DFT results

Task: estimate the r²SCAN with a full core hole result for an O atom (of a hydroxyl; neighbours Ga at 2.03 Å (which has 5 O), Ga at 2.10 Å (5 O), In at 2.31 Å (6 O); H at 0.971 Å; 0.97 Å from the defect) at interstitial H (charge +1; as a hydroxyl; nearest metals Ga at 2.5 Å, In at 2.6 Å, Ga at 2.6 Å, Ga at 2.7 Å and In at 2.8 Å) in indium gallium oxide (amorphous, 1 In per 1 Ga) (1 eV broadening, energy scale calibrated to ZnO's measured peak) (remark: not checked against measurements; a learned potential made the glass; includes a lasting rearrangement of the glass).
Answer: O K-edge σ_abs at peak 1 of 3 1.51 Mb, O K-edge XANES peak height (absolute cross section, 2nd of 3 peaks) 0.76 Mb and O K-edge XANES peak cross-section (peak 3 of 3) 0.77 Mb

Q: What does r²SCAN with half a core hole give for the mean spectrum of 8 random O atoms in gallium zinc oxide (amorphous, 1 Ga per 5 Zn) (defect-free, quenched sample 4, 1 eV broadening, energy scale calibrated to ZnO's measured peak) (remark: not checked against measurements; a learned potential made the glass)?
A: The O K-edge peak absorption cross section (single peak) is 1.21 Mb.

Q: What does r²SCAN with a full core hole give for an O atom (neighbours Zn at 1.97 Å (which has 4 O), Zn at 1.97 Å (4 O), Ga at 2.00 Å (5 O), Zn at 2.08 Å (4 O); 2.56 Å from the defect) at an O vacancy (charge +2; the missing O was bonded to 4 Zn; nearest metals Zn at 1.9 Å, Zn at 2.2 Å, Zn at 2.4 Å, Zn at 2.7 Å and Zn at 2.9 Å) in In-Ga-Zn oxide (amorphous, 1:1:2 metal atomic ratio) (1 eV broadening, energy scale calibrated to ZnO's measured peak) (remark: not checked against measurements; a learned potential made the glass)?
A: The O K-edge σ_abs at peak 1 of 2 is 0.92 Mb and the O K-edge XANES peak height (absolute cross section, 2nd of 2 peaks) is 0.78 Mb.

Task: estimate the LAK with a full core hole on r²SCAN geometries result for an O atom (neighbours Zn at 2.00 Å (which has 4 O), In at 2.04 Å (4 O), In at 2.08 Å (5 O)) in low-density a-InGaZnO4 (ρ = 5.24 g/cm³) (defect-free, quenched sample 8, 1 eV broadening, energy scale calibrated to ZnO's measured peak) (remark: not checked against measurements; a learned potential made the glass).
Answer: O K-edge σ_abs at peak 1 of 2 0.86 Mb and O K-edge XANES peak height (absolute cross section, 2nd of 2 peaks) 0.62 Mb

Task: estimate the r²SCAN with half a core hole result for an O atom (neighbours Ga at 1.99 Å (which has 5 O), Ga at 2.00 Å (5 O), In at 2.11 Å (5 O)) in In-Ga-Zn oxide (amorphous, 1:4:1 metal atomic ratio) (defect-free, quenched sample 8, 1 eV broadening, energy scale calibrated to ZnO's measured peak) (remark: not checked against measurements; a learned potential made the glass).
Answer: O K-edge σ_abs at peak 1 of 3 1.06 Mb, O K-edge XANES peak height (absolute cross section, 2nd of 3 peaks) 1.02 Mb and O K-edge XANES peak cross-section (peak 3 of 3) 0.65 Mb

Task: estimate the LAK with a full core hole on r²SCAN geometries result for an O atom (neighbours Zn at 1.93 Å (which has 4 O), Zn at 1.96 Å (4 O), In at 2.16 Å (6 O), Zn at 2.28 Å (5 O); 3.98 Å from the defect) at an O vacancy (charge 0; the missing O was bonded to 1 In and 3 Zn; nearest metals Zn at 1.5 Å, Zn at 1.7 Å, Zn at 1.8 Å, In at 2.8 Å and In at 2.9 Å) in indium zinc oxide (amorphous, 1 In per 2 Zn) (1 eV broadening, energy scale calibrated to ZnO's measured peak) (remark: not checked against measurements; a learned potential made the glass).
Answer: O K-edge peak absorption cross section (single peak) 0.98 Mb

Task: estimate the LAK with a full core hole on r²SCAN geometries result for an O atom (neighbours Ga at 1.87 Å (which has 4 O), Ga at 1.91 Å (3 O), Ga at 1.95 Å (5 O); 3.55 Å from the defect) at an O vacancy (charge 0; the missing O was bonded to 4 Ga; nearest metals Ga at 2.0 Å, Ga at 2.1 Å, Ga at 2.3 Å, Ga at 2.3 Å and Ga at 3.1 Å) in amorphous Ga2O3 (a-Ga2O3) (1 eV broadening, energy scale calibrated to ZnO's measured peak) (remark: not checked against measurements; a learned potential made the glass).
Answer: O K-edge σ_abs at peak 1 of 2 1.27 Mb and O K-edge XANES peak height (absolute cross section, 2nd of 2 peaks) 0.78 Mb

Q: What does r²SCAN with a full core hole give for an O atom (neighbours In at 2.11 Å (which has 6 O), In at 2.13 Å (5 O), In at 2.23 Å (5 O), In at 2.25 Å (6 O)) in amorphous In-Ga oxide (In:Ga = 2:1) (defect-free, quenched sample 5, 1 eV broadening, energy scale calibrated to ZnO's measured peak) (remark: not checked against measurements; a learned potential made the glass)?
A: The O K-edge σ_abs at peak 1 of 2 is 1.13 Mb and the O K-edge XANES peak height (absolute cross section, 2nd of 2 peaks) is 0.74 Mb.